{"formula": "rhombohedral LaFeO3", "sg": "R-3c", "xc": "DFT-r2SCAN", "remark": "doubtful", "degree of spin polarisation around E_F [%]": -9.50}
{"formula": "Se4SnV", "case": "2D sheet, in-plane strain: +1.6%, biaxial", "xc": "DFT-PBE", "remark": "doubtful", "degree of spin polarisation around E_F [%]": 57.83, "largest on-site spin moment [Bohr magnetons]": 0.871}
{"formula": "Bi2RuFeO6", "sg": "R3", "case": "-3% biaxial strain in the (11-20) plane, other dimensions held", "xc": "DFT-PBEsol", "remark": "doubtful", "degree of spin polarisation around E_F [%]": -73.14, "largest on-site spin moment [Bohr magnetons]": 1.480, "strain energy per atom [meV atom⁻¹]": 25.19}
{"formula": "Fe2KSb2", "sg": "I4/mmm", "xc": "DFT-PBE", "degree of spin polarisation around E_F [%]": 2.64, "largest on-site spin moment [Bohr magnetons]": 2.187}
{"formula": "CrHf2N3", "sg": "P-3m1", "case": "(0001) in-plane biaxial strain of +4.5%, no out-of-plane cell relaxation", "xc": "DFT-PBE", "remark": "doubtful", "degree of spin polarisation around E_F [%]": 13.64}
{"formula": "Al2Co2Cu", "sg": "I4/mmm", "xc": "DFT-PBE", "degree of spin polarisation around E_F [%]": -54.22, "largest on-site spin moment [Bohr magnetons]": 1.225, "ħω_p (directional average) [eV]": 4.834, "unscreened plasma energy in the basal plane [eV]": 4.823, "ħω_p,c [eV]": 4.856, "ρ × λ (directional average) [10⁻¹⁶ Ω m²]": 11.04}
{"formula": "CdNi3O4", "sg": "Pm-3m", "xc": "DFT-PBEsol", "degree of spin polarisation around E_F [%]": -21.30, "largest on-site spin moment [Bohr magnetons]": 1.469}
{"formula": "tetragonal CoLa2O4", "sg": "I4/mmm", "case": "ferromagnetic", "xc": "DFT-PBEsol", "remark": "doubtful", "degree of spin polarisation around E_F [%]": -54.92}
{"formula": "cubic perovskite CaCrO3", "case": "pressurized to 2.5 GPa", "xc": "DFT-PBEsol", "remark": "doubtful", "degree of spin polarisation around E_F [%]": 83.25}
{"formula": "CrN5W4", "sg": "I4/m", "case": "pressurized to 3 GPa", "xc": "DFT-r2SCAN", "remark": "doubtful", "degree of spin polarisation around E_F [%]": 29.29}
{"formula": "Ba2O6RuV", "sg": "P4/mmm", "case": "+1% uniaxial strain parallel to [110]", "xc": "DFT-PBE", "remark": "doubtful", "degree of spin polarisation around E_F [%]": -5.04}
{"formula": "Sr2TiRuO6", "sg": "I4/m", "case": "-1.2% biaxial strain in the (100) plane", "xc": "DFT-PBE", "degree of spin polarisation around E_F [%]": -74.74, "largest on-site spin moment [Bohr magnetons]": 1.365, "strain energy per atom [meV atom⁻¹]": 3.813, "average in-plane stress (tensile positive) [GPa]": -3.982}